Relaxed structures from a DFT study of interstitial Cu at the Sb core of the 90° Shockley partial in GaSb (F-43m)

They can include metastable forms and reference structures, such as a clean host or a free molecule. Learned potentials proposed many of the starting structures, and made any amorphous part.

The defect in the dipole's cell (CuGa288Sb288, charge -2, net moment 1 μB), relaxed in r2SCAN:
577
Lattice="21.2393 -21.3152 0.0118 23.7565 21.3152 -0.032 0 0 17.3492" pbc="T T T"
Sb 22.13 -18.215 0.039
Ga 24.601 -17.316 0.03
Sb 24.488 -14.661 0.018
Sb 16.982 -14.641 0.024
Ga 19.489 -13.752 0.028
Ga 26.952 -13.731 0.006
Sb 11.88 -11.103 0.028
Sb 19.445 -11.089 0.017
Sb 26.907 -11.093 -0.003
Ga 21.952 -10.208 0.01
Sb 21.978 -7.548 0.006
Ga 31.88 -6.752 -0.009
Ga 24.484 -6.657 -0.005
Ga 9.304 -6.624 0.026
Ga 16.98 -6.648 0.005
Sb 9.216 -3.96 0.03
Sb 17.1 -3.986 -0.003
Sb 39.149 -4.002 0.036
Ga 34.33 -3.263 0.047
Ga 4.158 -3.11 0.036
Ga 19.65 -3.107 -0.002
Sb 20.007 -0.459 -0.002
Sb 41.348 -0.457 0.039
Sb 8.276 3.106 -0.008
Sb 22.854 3.107 -0.009
Sb 15.522 3.239 -0.002
Ga 25.384 4.004 -0.014
Ga 40.872 4.014 0
Ga 17.998 4.065 -0.005
Sb 33.095 6.582 0.007
Sb 18.067 6.698 -0.005
Sb 25.502 6.663 -0.007
Ga 28.028 7.538 -0.005
Ga 35.621 7.515 -0.017
Ga 20.549 7.582 -0.009
Sb 20.569 10.23 -0.002
Sb 28.064 10.204 0
Ga 15.609 11.07 0.007
Ga 23.062 11.11 -0.006
Ga 30.582 11.089 0.01
Sb 15.572 13.704 0.035
Sb 23.025 13.762 -0.001
Sb 30.557 13.76 0.003
Ga 18.023 14.659 0.01
Ga 25.518 14.652 0
Sb 25.42 17.307 0.002
Ga 20.378 18.199 0.016
Sb 3.821 -0.451 0.128
Ga 1.293 0.448 0.076
Ga 8.612 0.427 0.088
Ga 38.816 0.394 0.057
Ga 14.948 0.681 0.343
Sb 34.891 -0.751 0.4
Ga 12.664 0.667 1.347
Sb 13.227 -3.864 2.009
Sb 11.883 3.158 2.027
Sb 30.628 -11.097 2.136
Ga 33.128 -10.275 2.149
Sb 33.111 -7.654 2.145
Ga 28.193 -6.686 2.148
Ga 13.172 -6.553 2.102
Sb 28.273 -4.035 2.144
Ga 30.768 -3.184 2.142
Ga 15.855 -3.046 2.144
Sb 31.016 -0.534 2.078
Ga 26.274 0.45 2.093
Sb 26.637 3.098 2.143
Ga 29.215 3.95 2.147
Ga 37.094 3.958 2.147
Ga 7.038 4.053 2.131
Ga 14.292 4.155 2.13
Ga 9.421 7.594 2.095
Sb 18.394 -18.218 2.2
Ga 20.878 -17.307 2.208
Sb 20.753 -14.652 2.193
Sb 28.195 -14.624 2.157
Ga 15.679 -13.796 2.199
Ga 23.244 -13.764 2.184
Sb 15.654 -11.107 2.183
Sb 23.195 -11.109 2.176
Ga 10.62 -10.169 2.2
Ga 18.178 -10.21 2.19
Ga 25.683 -10.211 2.171
Sb 25.7 -7.561 2.164
Sb 10.634 -7.47 2.189
Sb 18.208 -7.536 2.192
Ga 35.58 -6.764 2.232
Ga 20.736 -6.659 2.178
Sb 5.463 -3.974 2.213
Sb 20.857 -3.995 2.181
Ga 23.384 -3.094 2.159
Ga 37.902 -3.111 2.219
Ga 7.969 -3.024 2.245
Sb 16.411 -0.43 2.242
Sb 23.718 -0.444 2.151
Sb 37.548 -0.442 2.224
Ga 42.563 0.444 2.195
Ga 18.9 0.451 2.196
Sb 34.189 2.934 2.232
Sb 4.605 3.096 2.188
Sb 19.149 3.107 2.166
Ga 21.645 4.01 2.162
Sb 29.297 6.629 2.156
Sb 36.885 6.615 2.178
Sb 21.761 6.667 2.161
Sb 14.356 6.764 2.161
Ga 31.842 7.491 2.191
Ga 16.849 7.576 2.164
Ga 24.264 7.562 2.161
Sb 16.853 10.207 2.171
Sb 24.304 10.221 2.166
Sb 31.868 10.189 2.175
Ga 19.325 11.116 2.166
Ga 26.811 11.112 2.167
Sb 19.28 13.764 2.169
Sb 26.789 13.775 2.173
Ga 21.764 14.639 2.166
Ga 29.298 14.676 2.176
Sb 21.659 17.286 2.164
Ga 24.129 18.189 2.167
Sb 23.825 20.85 2.18
Sb 35.496 -4.14 2.251
Ga 33.504 0.327 2.338
Ga 5.114 0.455 2.28
Sb 7.7 -0.359 2.432
Cu 36.374 1.755 2.872
Sb 12.673 -0.38 3.876
Ga 12.08 -2.976 4.232
Ga 10.68 4.111 4.227
Sb 10.663 6.739 4.248
Ga 26.961 -13.77 4.34
Sb 26.906 -11.124 4.334
Ga 29.388 -10.25 4.312
Ga 14.392 -10.166 4.342
Ga 21.95 -10.222 4.345
Sb 21.98 -7.562 4.34
Sb 29.377 -7.62 4.316
Sb 14.407 -7.471 4.311
Ga 31.876 -6.835 4.311
Ga 24.481 -6.662 4.331
Sb 31.87 -4.223 4.298
Sb 24.593 -4.006 4.324
Ga 19.613 -3.085 4.346
Ga 27.097 -3.114 4.312
Sb 27.382 -0.463 4.302
Ga 39.002 0.337 4.285
Ga 29.889 0.399 4.262
Sb 30.422 3.033 4.345
Sb 15.44 3.104 4.274
Sb 22.866 3.108 4.326
Sb 8.215 3.226 4.334
Ga 17.925 3.992 4.328
Ga 25.397 4.003 4.314
Ga 40.856 3.972 4.33
Sb 18.037 6.647 4.33
Sb 25.516 6.668 4.322
Ga 13.135 7.61 4.328
Ga 20.523 7.55 4.328
Ga 28.042 7.555 4.32
Sb 13.125 10.231 4.327
Sb 20.554 10.205 4.33
Sb 28.089 10.229 4.328
Ga 15.622 11.065 4.343
Ga 23.046 11.098 4.335
Ga 30.613 11.136 4.336
Sb 23.009 13.752 4.34
Sb 30.622 13.825 4.336
Ga 25.501 14.641 4.339
Ga 18.048 14.66 4.339
Sb 25.39 17.296 4.342
Ga 20.445 18.177 4.35
Sb 22.133 -18.213 4.377
Ga 24.607 -17.312 4.369
Sb 16.972 -14.675 4.367
Sb 24.485 -14.662 4.354
Ga 19.481 -13.775 4.361
Sb 11.878 -11.111 4.364
Sb 19.443 -11.111 4.352
Ga 16.953 -6.61 4.358
Ga 9.388 -6.505 4.367
Sb 39.202 -4.002 4.355
Sb 17.04 -3.937 4.365
Sb 9.417 -3.794 4.371
Ga 34.294 -3.283 4.445
Ga 4.119 -3.121 4.37
Sb 3.777 -0.46 4.377
Sb 41.514 -0.487 4.417
Sb 19.976 -0.437 4.42
Ga 1.264 0.447 4.373
Ga 15.156 0.431 4.391
Ga 22.522 0.457 4.352
Sb 38.335 3 4.391
Ga 33.044 3.857 4.444
Sb 33.087 6.564 4.384
Ga 35.615 7.503 4.371
Sb 15.601 13.693 4.364
Ga 8.809 0.661 4.704
Sb 33.874 -0.677 4.814
Ga 11.088 0.656 5.705
Sb 31.253 -0.657 6.254
Ga 30.744 -3.239 6.443
Sb 11.829 3.146 6.375
Ga 9.433 7.577 6.436
Ga 20.868 -17.313 6.547
Sb 20.748 -14.656 6.536
Sb 28.194 -14.615 6.524
Ga 15.705 -13.753 6.53
Ga 23.241 -13.769 6.525
Sb 15.674 -11.081 6.505
Sb 23.191 -11.112 6.517
Sb 30.634 -11.103 6.477
Ga 10.621 -10.173 6.533
Ga 18.193 -10.202 6.517
Ga 25.68 -10.217 6.5
Ga 33.121 -10.241 6.505
Sb 25.695 -7.568 6.499
Sb 33.11 -7.619 6.504
Sb 10.632 -7.476 6.533
Sb 18.224 -7.539 6.508
Ga 35.598 -6.777 6.54
Ga 20.747 -6.66 6.506
Ga 28.19 -6.701 6.486
Ga 13.167 -6.557 6.501
Sb 28.254 -4.057 6.483
Sb 5.435 -4.008 6.526
Sb 20.867 -4.002 6.499
Sb 13.215 -3.865 6.488
Ga 7.928 -3.053 6.519
Ga 23.392 -3.101 6.495
Ga 37.964 -3.119 6.527
Sb 23.73 -0.452 6.506
Sb 37.758 -0.458 6.477
Ga 26.237 0.469 6.479
Sb 4.602 3.109 6.529
Sb 19.124 3.096 6.501
Sb 26.611 3.113 6.493
Ga 14.312 4.014 6.46
Ga 21.635 3.995 6.491
Ga 29.167 3.991 6.483
Ga 37.039 3.981 6.542
Ga 7.047 4.065 6.529
Sb 14.336 6.662 6.476
Sb 21.755 6.658 6.496
Sb 29.28 6.658 6.497
Sb 36.952 6.65 6.523
Ga 16.82 7.542 6.497
Ga 24.262 7.547 6.492
Ga 31.821 7.528 6.524
Sb 16.842 10.184 6.51
Sb 24.3 10.207 6.5
Sb 31.86 10.213 6.511
Ga 19.319 11.095 6.498
Ga 26.807 11.092 6.499
Sb 19.285 13.744 6.501
Sb 26.777 13.754 6.503
Ga 21.767 14.637 6.518
Ga 29.282 14.648 6.5
Sb 21.669 17.286 6.529
Ga 24.139 18.199 6.523
Sb 18.378 -18.217 6.558
Sb 35.567 -4.154 6.568
Ga 15.806 -3.004 6.558
Sb 7.354 -0.436 6.623
Ga 4.875 0.447 6.583
Ga 18.669 0.455 6.581
Ga 42.631 0.459 6.591
Sb 34.522 3.041 6.581
Sb 23.906 20.868 6.565
Sb 16.068 -0.344 6.74
Ga 35.254 0.457 6.741
Sb 11.083 -0.412 8.21
Ga 30.101 0.427 8.49
Ga 29.406 -10.217 8.645
Sb 14.442 -7.521 8.647
Sb 31.931 -4.087 8.645
Ga 27.11 -3.099 8.649
Ga 11.712 -3.006 8.56
Sb 27.515 -0.458 8.581
Sb 30.469 3.073 8.616
Ga 10.692 4.09 8.562
Sb 10.653 6.717 8.605
Ga 13.136 7.565 8.64
Sb 13.127 10.191 8.643
Sb 22.135 -18.213 8.721
Ga 24.605 -17.312 8.707
Sb 16.974 -14.651 8.705
Sb 24.494 -14.656 8.694
Ga 19.481 -13.759 8.704
Ga 26.957 -13.723 8.68
Sb 11.879 -11.103 8.705
Sb 19.442 -11.094 8.693
Sb 26.916 -11.084 8.672
Ga 14.403 -10.201 8.678
Ga 21.95 -10.21 8.685
Sb 29.413 -7.578 8.654
Sb 21.978 -7.549 8.681
Ga 24.485 -6.657 8.67
Ga 31.902 -6.722 8.667
Ga 9.303 -6.622 8.701
Ga 16.978 -6.648 8.679
Sb 39.188 -4.058 8.684
Sb 9.215 -3.958 8.706
Sb 17.098 -3.986 8.671
Sb 24.599 -3.997 8.666
Ga 4.16 -3.112 8.717
Ga 19.646 -3.106 8.672
Sb 20.004 -0.458 8.673
Sb 41.366 -0.465 8.713
Ga 38.832 0.375 8.726
Ga 22.518 0.46 8.656
Sb 38.346 3.038 8.699
Sb 8.277 3.106 8.667
Sb 22.85 3.109 8.667
Sb 15.521 3.239 8.671
Ga 33.081 3.888 8.699
Ga 25.379 4.007 8.663
Ga 40.837 3.999 8.694
Ga 17.997 4.066 8.669
Sb 33.098 6.588 8.678
Sb 18.067 6.699 8.668
Sb 25.5 6.665 8.668
Ga 28.026 7.54 8.671
Ga 35.627 7.514 8.684
Ga 20.549 7.583 8.665
Sb 20.568 10.231 8.671
Sb 28.063 10.205 8.675
Ga 15.611 11.062 8.678
Ga 23.063 11.108 8.673
Ga 30.581 11.091 8.684
Sb 15.581 13.693 8.704
Sb 23.027 13.758 8.683
Sb 30.556 13.761 8.677
Ga 18.043 14.618 8.67
Ga 25.52 14.65 8.679
Sb 25.422 17.305 8.686
Ga 20.397 18.189 8.687
Ga 34.417 -3.269 8.76
Sb 3.837 -0.452 8.821
Ga 8.613 0.427 8.765
Ga 1.317 0.451 8.787
Ga 14.948 0.681 9.017
Sb 34.898 -0.702 9.103
Ga 12.664 0.666 10.021
Sb 13.227 -3.862 10.684
Sb 31.056 -0.496 10.746
Sb 11.883 3.157 10.701
Sb 28.196 -14.623 10.831
Sb 23.199 -11.104 10.849
Sb 30.629 -11.097 10.81
Ga 33.128 -10.278 10.821
Ga 25.688 -10.205 10.844
Sb 33.113 -7.657 10.817
Sb 25.708 -7.554 10.837
Ga 28.203 -6.673 10.82
Ga 13.172 -6.551 10.776
Sb 28.294 -4.019 10.815
Ga 30.792 -3.154 10.817
Ga 23.38 -3.093 10.831
Ga 15.854 -3.045 10.819
Sb 37.477 -0.564 10.79
Sb 23.717 -0.443 10.825
Ga 26.273 0.453 10.766
Sb 19.147 3.109 10.841
Sb 26.636 3.101 10.817
Ga 29.215 3.95 10.82
Ga 21.642 4.013 10.839
Ga 7.041 4.053 10.806
Ga 14.293 4.153 10.805
Sb 29.298 6.63 10.829
Sb 36.886 6.551 10.844
Sb 21.759 6.672 10.838
Sb 14.356 6.762 10.835
Ga 9.421 7.593 10.769
Ga 16.849 7.573 10.839
Ga 24.263 7.562 10.839
Sb 16.854 10.204 10.845
Sb 24.303 10.22 10.845
Sb 31.868 10.193 10.848
Ga 19.327 11.111 10.844
Ga 26.81 11.111 10.844
Ga 21.76 14.643 10.848
Ga 24.122 18.191 10.848
Sb 18.391 -18.208 10.883
Ga 20.876 -17.303 10.883
Sb 20.754 -14.648 10.868
Ga 15.654 -13.805 10.871
Ga 23.245 -13.761 10.858
Sb 15.65 -11.114 10.857
Ga 10.621 -10.165 10.873
Ga 18.172 -10.212 10.863
Sb 10.634 -7.468 10.863
Sb 18.206 -7.538 10.865
Ga 35.586 -6.79 10.904
Ga 20.733 -6.659 10.851
Sb 35.569 -4.17 10.943
Sb 5.465 -3.976 10.893
Sb 20.854 -3.995 10.854
Ga 37.991 -3.154 10.859
Ga 7.97 -3.025 10.922
Sb 16.411 -0.429 10.916
Ga 18.899 0.453 10.871
Ga 42.531 0.45 10.883
Sb 34.291 2.98 10.905
Sb 4.609 3.095 10.864
Ga 36.945 3.833 10.854
Ga 31.843 7.496 10.86
Sb 19.281 13.756 10.85
Sb 26.789 13.773 10.851
Ga 29.299 14.675 10.854
Sb 21.651 17.292 10.853
Sb 23.802 20.85 10.87
Ga 5.126 0.456 10.967
Sb 7.709 -0.359 11.112
Ga 33.547 0.394 11.058
Sb 12.674 -0.38 12.551
Ga 12.081 -2.975 12.908
Ga 29.898 0.404 12.931
Sb 15.439 3.105 12.95
Ga 10.68 4.109 12.902
Sb 10.662 6.736 12.922
Sb 22.137 -18.212 13.047
Ga 24.61 -17.311 13.041
Sb 16.977 -14.658 13.033
Sb 24.485 -14.66 13.027
Ga 19.484 -13.764 13.033
Ga 26.961 -13.769 13.014
Sb 11.88 -11.111 13.034
Sb 19.446 -11.103 13.025
Sb 26.906 -11.123 13.007
Ga 29.388 -10.25 12.985
Ga 14.391 -10.163 13.012
Ga 21.953 -10.217 13.017
Sb 21.982 -7.558 13.012
Sb 29.377 -7.62 12.988
Sb 14.408 -7.468 12.984
Ga 31.876 -6.837 12.982
Ga 24.483 -6.658 13.002
Ga 16.953 -6.609 13.031
Ga 9.39 -6.505 13.042
Sb 31.877 -4.225 12.965
Sb 24.594 -4.003 12.992
Sb 39.188 -4.03 13.047
Sb 17.04 -3.936 13.039
Sb 9.419 -3.795 13.047
Ga 4.116 -3.121 13.047
Ga 19.612 -3.084 13.019
Ga 27.097 -3.11 12.977
Sb 27.389 -0.459 12.97
Sb 41.323 -0.463 13.034
Ga 38.764 0.415 12.959
Ga 22.522 0.458 13.025
Sb 30.437 3.038 13.012
Sb 22.865 3.109 13
Sb 38.338 3.069 13.013
Sb 8.216 3.224 13.009
Ga 17.924 3.993 13.004
Ga 25.397 4.002 12.989
Ga 40.842 3.995 13.006
Sb 18.036 6.648 13.007
Sb 25.517 6.667 12.998
Ga 35.627 7.503 13.01
Ga 13.133 7.606 13.002
Ga 20.522 7.554 13.008
Ga 28.044 7.553 12.994
Sb 13.122 10.225 13
Sb 20.551 10.209 13.014
Sb 28.09 10.227 13.003
Ga 15.62 11.051 13.02
Ga 23.043 11.1 13.013
Ga 30.614 11.134 13.011
Sb 15.597 13.674 13.042
Sb 23.005 13.755 13.02
Sb 30.624 13.823 13.012
Ga 18.042 14.641 13.024
Ga 25.498 14.641 13.016
Sb 25.386 17.296 13.021
Ga 20.405 18.198 13.023
Ga 34.309 -3.303 13.102
Sb 3.771 -0.46 13.052
Sb 19.976 -0.436 13.094
Ga 1.255 0.446 13.05
Ga 15.158 0.432 13.066
Ga 33.06 3.88 13.077
Sb 33.092 6.58 13.053
Ga 8.816 0.662 13.382
Sb 33.863 -0.7 13.473
Ga 11.092 0.656 14.382
Sb 31.245 -0.667 14.925
Sb 28.242 -4.06 15.148
Ga 30.729 -3.248 15.104
Ga 26.241 0.467 15.149
Sb 11.83 3.147 15.051
Ga 14.313 4.015 15.136
Ga 9.431 7.574 15.11
Sb 18.382 -18.21 15.21
Ga 20.872 -17.313 15.214
Sb 20.746 -14.655 15.206
Sb 28.192 -14.617 15.198
Ga 23.239 -13.77 15.199
Ga 15.706 -13.749 15.197
Sb 15.674 -11.077 15.177
Sb 23.189 -11.113 15.19
Sb 30.631 -11.107 15.15
Ga 10.623 -10.175 15.202
Ga 18.194 -10.2 15.19
Ga 25.678 -10.219 15.173
Ga 33.118 -10.247 15.177
Sb 25.691 -7.57 15.172
Sb 33.103 -7.627 15.177
Sb 10.634 -7.478 15.207
Sb 18.225 -7.537 15.181
Ga 35.59 -6.785 15.212
Ga 20.748 -6.659 15.18
Ga 28.185 -6.704 15.158
Ga 13.168 -6.557 15.175
Sb 35.544 -4.167 15.247
Sb 5.437 -4.01 15.199
Sb 20.869 -4.001 15.171
Sb 13.216 -3.865 15.163
Ga 7.929 -3.054 15.193
Ga 23.394 -3.101 15.166
Ga 37.931 -3.111 15.201
Ga 15.807 -3.004 15.233
Sb 23.734 -0.452 15.177
Sb 37.663 -0.452 15.184
Ga 42.534 0.448 15.209
Sb 34.523 3.046 15.222
Sb 4.602 3.109 15.202
Sb 19.125 3.096 15.177
Sb 26.617 3.111 15.165
Ga 21.636 3.994 15.167
Ga 29.175 3.988 15.15
Ga 37.044 3.986 15.182
Ga 7.047 4.064 15.204
Sb 14.336 6.663 15.152
Sb 21.755 6.657 15.172
Sb 29.283 6.656 15.171
Sb 36.951 6.654 15.177
Ga 16.82 7.543 15.175
Ga 24.263 7.546 15.167
Ga 31.823 7.527 15.196
Sb 16.841 10.184 15.19
Sb 24.301 10.206 15.174
Sb 31.861 10.212 15.187
Ga 19.314 11.104 15.184
Ga 26.808 11.091 15.173
Sb 19.273 13.756 15.196
Sb 26.778 13.752 15.177
Ga 29.283 14.647 15.174
Ga 21.754 14.651 15.189
Sb 21.647 17.304 15.199
Ga 24.124 18.202 15.195
Sb 23.84 20.866 15.21
Sb 7.355 -0.437 15.295
Ga 4.878 0.447 15.251
Ga 18.67 0.455 15.256
Sb 16.068 -0.344 15.416
Ga 35.14 0.446 15.446
Sb 11.083 -0.413 16.886
Ga 11.713 -3.007 17.235
Ga 30.101 0.414 17.161
Ga 10.692 4.091 17.237
Ga 29.396 -10.231 17.318
Sb 29.393 -7.597 17.328
Sb 14.442 -7.521 17.322
Sb 31.875 -4.128 17.308
Sb 24.598 -3.998 17.339
Ga 27.109 -3.102 17.321
Sb 27.513 -0.461 17.256
Ga 22.521 0.458 17.329
Sb 30.463 3.064 17.29
Sb 38.382 3.065 17.326
Ga 33.073 3.882 17.317
Sb 10.652 6.718 17.28
Ga 13.136 7.568 17.316
Sb 13.126 10.194 17.319
Ga 14.405 -10.201 17.351
